a (11-20)-oriented rhombohedral AgGaSbCl surface in R3m (film thickness 8.7 Å) was studied in DFT (PBE), where its electron affinity χ equals 3.72 eV.
a (110)-oriented zinc blende SiGe surface in F-43m (9.8 Å slab, dangling bonds saturated with H) was studied in DFT (PBEsol), where its electron affinity χ equals 3.49 eV.
Within hybrid DFT (HSE06), a (100)-oriented orthorhombic GaAl2PAs2 surface in Imm2 (film thickness 8.0 Å) is found to have an electron affinity χ of 3.89 eV.
Within SCAN, a (11-20)-oriented hexagonal-diamond germanium surface (6.0 Å slab, dangling bonds saturated with H) is found to have an electron affinity χ of 2.91 eV.
Within HSE03, a (110)-oriented zinc blende copper monoiodide surface (film thickness 14.7 Å) is found to have an electron affinity χ of 2.78 eV. Measurements on CuI (F-43m) find an electron affinity of 3 eV.
Within DFT (LDA), a (111) slab of cubic cesium hexabromoselenate(IV) (Cs2SeBr6) in Fm-3m (film thickness 6.2 Å) is found to have an electron affinity χ of 4.35 eV.
A two-dimensional structure of monoclinic BiSbTe3 in P2/m (2 layers thick) was studied in PBE+D3(BJ), where its electron affinity χ equals 4.34 eV.
Within DFT (PBEsol), a (100) slab of Ga2Al2P3Cl3 (ca. 10 Å thick, in the ordered crystal's own setting, outermost P sites occupied by As) is found to have an electron affinity χ of 4.05 eV.